A Ga atom (bonded to 4 O; 3.14 Å from the defect) at an O vacancy holding two H (charge +2; as one H on metal and a hydroxyl; the missing O was bonded to 1 In and 2 Ga; nearest metals Ga at 1.7 Å, In at 2.2 Å, Ga at 2.5 Å, Zn at 3.0 Å and Ga at 3.5 Å) in a-InGaZnO4 (low density, 5.53 g/cc) was studied in r2SCAN (remark: such values missed their lab check; a learned potential made the glass), where its NQCC C_Q for Ga-71 equals -13.0 MHz and its asymmetry parameter of the nuclear quadrupole interaction equals 0.54.